Simulation summary

According to HISS, a regular Zn atom (as a self-trapping site) near the interface of amorphous HfO2 on amorphous InGaZn4O7 (4.4 Å into the amorphous InGaZn4O7 from interface 2, at a site bonded to 4 O) (remark: one site in one model; shallow levels aren't counted) has an only stable charge state within the gap of amorphous InGaZn4O7 of 0.00 e.
At the r2SCAN level, In_i near the a-Al2O3/a-InGaZn4O7 interface (4.5 Å into the amorphous Al2O3 from interface 2, bonded to 6 O at charge +3, bonded to 1 Al + 1 O at charge +1) (remark: one site in one model; shallow levels aren't counted) shows an only stable charge state within the gap of amorphous InGaZn4O7 of 3 e.